First-principles data

Q: What does the study of doping limits (r²SCAN, against HSE06's band edges) give for calcium carbodiimide (space group R-3m, #166)?
A: The n-type doping limit below the CBM is -0.01 eV and the p-type Fermi-level pinning energy above the valence-band maximum is 0.97 eV.